Q: What does r²SCAN with HSE06 band edges give for the indium self-interstitial in chalcopyrite copper indium diselenide (remark: further charges may be stable)?
A: The unpaired electrons (charge +2) is 1 and the unpaired electrons (charge +1) is 0.00.

Q: What does r²SCAN+rVV10 with HSE06 band edges give for manganese incorporated on the zinc sublattice in Zn4TeSe3 (No. 160) (crystallographic site 3a located at 0, 0, 0.49)?
A: The unpaired electrons (charge 0) is 5.